Calculated properties

tetragonal Na2InGaTe4 [I-4] by PET-OMAD-S (machine-learned potential) => formation energy -0.52 eV/atom
monoclinic ScSb3Se4Te2 [Pm] by r²SCAN+rVV10 => formation energy -0.58 eV/atom
trigonal LaTiNi2Ge2 [P-3m1] by MS0 => formation energy -0.80 eV/atom
rhombohedral TiV2MoO6 [R3] by PBEsol => formation energy -2.35 eV/atom
tetragonal Ta3Mo [P4/mmm] by PET-OMAD-S (machine-learned potential) => formation energy -0.07 eV/atom
tetragonal Mg2NbIn [P4/mmm] by SOGGA11 => formation energy 0.03 eV/atom
MgB2SiO6 [R-3] by r2SCAN => formation energy -2.78 eV/atom
hexagonal NaAlSbH [P63mc] by HSE06 => formation energy -0.35 eV/atom
hexagonal HfPdGe [P63mc] by PET-MAD-S 1.6 (machine-learned potential) => formation energy -0.78 eV/atom
orthorhombic Ba2GeO4 [Pnma] by LDA (remark: doubtful: it includes the strain energy of another functional's geometry) => formation energy -2.80 eV/atom
trigonal KNaPH [P3m1] by RPA@r²SCAN => formation energy -0.42 eV/atom
trigonal ZrSiC2 [P3m1] by SCAN+rVV10 => formation energy -0.11 eV/atom
monoclinic SbPSSe2 [Cm] by MS1 (remark: doubtful: it includes the strain energy of another functional's geometry) => formation energy 0.02 eV/atom
Cs2SbOCl5 [I4mm] by r2SCAN => formation energy -1.57 eV/atom
trigonal Cs3FCl2 [P-3m1] by BLYP => formation energy -2.26 eV/atom
tetragonal ZrTiMo2Si2 [P4mm] by vdW-DF-cx (remark: doubtful: it includes the strain energy of another functional's geometry) => formation energy -0.58 eV/atom
PbHg2MgTe4 [I-4] by SCAN (remark: doubtful: it includes the strain energy of another functional's geometry) => formation energy -0.33 eV/atom
monoclinic Mg4ZnCdO6 [C2/m] by PBEsol => formation energy -2.21 eV/atom
orthorhombic Mn2SiSe4 [Cmmm] by PBEsol => formation energy -0.34 eV/atom
Al4ZnGa [P4/mmm] by HSE06 => formation energy 0.05 eV/atom
hexagonal BaAlSn [P-6m2] by SCAN => formation energy -0.54 eV/atom
tetragonal Rb2CdCl2Br2 [I4/mmm] by r2SCAN => formation energy -1.83 eV/atom
trigonal GaB3As3P [P3m1] by r2SCAN => formation energy -0.06 eV/atom
Ba2YTaO6 [C2/m] by LDA => formation energy -3.60 eV/atom